Computed values

tetragonal zircon BiO4V | r2SCAN | hole effective mass in the heaviest direction 1.90 mₑ | energy separation to the next band at the valence band maximum 0.89 eV | smallest vertical gap to the next band up among states near the conduction band edge 0.34 eV | closest approach in energy of the top valence band to the next lower band around the VBM 0.68 eV
GaPS3Se in P21/c, #14 | r2SCAN+rVV10 | hole effective mass in the heaviest direction 9.63 mₑ | energy separation to the next band at the valence band maximum 0.33 eV | smallest vertical gap to the next band up among states near the conduction band edge 0.00 eV | closest approach in energy of the top valence band to the next lower band around the VBM 0.18 eV | energy separation between the CBM and the opposite-spin conduction band edge 0.00 eV | abs(E_v↑ − E_v↓) 0.00 eV
O4SbV in C2/c, #15 | r2SCAN | hole effective mass in the heaviest direction 6.02 mₑ | energy separation to the next band at the valence band maximum 1.12 eV | smallest vertical gap to the next band up among states near the conduction band edge 0.10 eV | closest approach in energy of the top valence band to the next lower band around the VBM 0.78 eV
BO3Tl in R-3c, #167 | r2SCAN | hole effective mass in the heaviest direction 2.36 mₑ | energy separation to the next band at the valence band maximum 0.78 eV | smallest vertical gap to the next band up among states near the conduction band edge 3.28 eV | closest approach in energy of the top valence band to the next lower band around the VBM 0.46 eV | energy separation between the CBM and the opposite-spin conduction band edge 0.00 eV | abs(E_v↑ − E_v↓) 0.00 eV
Ag2BaSe2 in Pnma, #62 | r2SCAN+rVV10 | hole effective mass in the heaviest direction 2.05 mₑ | energy separation to the next band at the valence band maximum 0.32 eV | smallest vertical gap to the next band up among states near the conduction band edge 0.93 eV | closest approach in energy of the top valence band to the next lower band around the VBM 0.13 eV | energy separation between the CBM and the opposite-spin conduction band edge 0.00 eV | abs(E_v↑ − E_v↓) 0.00 eV
NbS4Tl3 in I-43m, #217 | r2SCAN | hole effective mass in the heaviest direction 1.00 mₑ | energy separation to the next band at the valence band maximum 0.43 eV | smallest vertical gap to the next band up among states near the conduction band edge 0.00 eV | closest approach in energy of the top valence band to the next lower band around the VBM 0.24 eV | energy separation between the CBM and the opposite-spin conduction band edge 0.00 eV | abs(E_v↑ − E_v↓) 0.00 eV
GeO4Zn2 in I-42d, #122 | r2SCAN | hole effective mass in the heaviest direction 7.95 mₑ | energy separation to the next band at the valence band maximum 0.13 eV | smallest vertical gap to the next band up among states near the conduction band edge 3.32 eV | closest approach in energy of the top valence band to the next lower band around the VBM 0.00 eV
SnGeTe2 in R3m | r2SCAN+rVV10 | hole effective mass in the heaviest direction 0.28 mₑ | energy separation to the next band at the valence band maximum 0.81 eV | smallest vertical gap to the next band up among states near the conduction band edge 0.06 eV | closest approach in energy of the top valence band to the next lower band around the VBM 0.69 eV | valence-band complexity factor 6.0
GaSiS in R-3m | r2SCAN+rVV10 | hole effective mass in the heaviest direction 0.93 mₑ | energy separation to the next band at the valence band maximum 0.06 eV | smallest vertical gap to the next band up among states near the conduction band edge 0.99 eV | closest approach in energy of the top valence band to the next lower band around the VBM 0.00 eV | average in-plane electron effective mass 0.20 mₑ
CaLu2Po4 in P2/m, #10 | r2SCAN+rVV10 | hole effective mass in the heaviest direction 0.81 mₑ | energy separation to the next band at the valence band maximum 0.02 eV | smallest vertical gap to the next band up among states near the conduction band edge 1.26 eV | closest approach in energy of the top valence band to the next lower band around the VBM 0.01 eV
ordered Hg0.5Zn0.5I2 in Pban, #50 | r2SCAN | hole effective mass in the heaviest direction 1.72 mₑ | energy separation to the next band at the valence band maximum 0.02 eV | smallest vertical gap to the next band up among states near the conduction band edge 0.54 eV | closest approach in energy of the top valence band to the next lower band around the VBM 0.00 eV | energy separation between the CBM and the opposite-spin conduction band edge 0.00 eV | abs(E_v↑ − E_v↓) 0.00 eV
I2Te2Zn3 in Pmc21, #26 | r2SCAN+D4 (remark: or more) | hole effective mass in the heaviest direction 50 mₑ